{"compound": "Mn solute at the (20-21)[1-210] STGB in hcp Ru", "system": "Ru-site substitution, solute areal density 1.39 nm⁻²", "method": "r²SCAN + Landauer transport", "remark": "this method missed its lab check on pure metals' clean boundaries; what a magnetic solute adds depends strongly on the functional; may not be converged", "specific resistance added to the clean boundary's [fΩ m²]": 0.077, "specific resistance [fΩ m²]": 0.544, "mean electron reflection probability [%]": 45.0, "Landauer conductance per area [×10¹⁵ S/m²]": 0.8267}
{"compound": "interstitial B at the Σ3 (112)[1-10] symmetric tilt grain boundary in L12 Al3Sc", "system": "solute coverage 1.22 atoms/nm²", "method": "PBEsol + Landauer transport", "remark": "the same calculation in r2SCAN missed its lab check on pure metals' clean boundaries; may not be converged", "specific resistance added to the clean boundary's [fΩ m²]": 0.15, "specific resistance [fΩ m²]": 1.89, "mean electron reflection probability [%]": 51.6, "Landauer conductance per area [×10¹⁵ S/m²]": 0.2734}
{"compound": "P solute at the fcc Cu Σ7 (321)[-111] STGB", "system": "Cu-site substitution, solute areal density 4.18 nm⁻²", "method": "PBEsol + Landauer transport", "remark": "the same calculation in r2SCAN missed its lab check on pure metals' clean boundaries; may not be converged", "specific resistance added to the clean boundary's [fΩ m²]": 0.342, "specific resistance [fΩ m²]": 0.497, "mean electron reflection probability [%]": 36.3, "Landauer conductance per area [×10¹⁵ S/m²]": 0.7293}
{"compound": "CsCl-type NiAl Σ3 (111)[1-10] symmetric tilt boundary with W replacing Ni", "system": "solute coverage 7.04 atoms/nm²", "method": "PBEsol + Landauer transport", "remark": "the same calculation in r2SCAN missed its lab check on pure metals' clean boundaries; may not be converged", "specific resistance added to the clean boundary's [fΩ m²]": -0.047, "specific resistance [fΩ m²]": 0.632, "mean electron reflection probability [%]": 40.6, "Landauer conductance per area [×10¹⁵ S/m²]": 0.6428}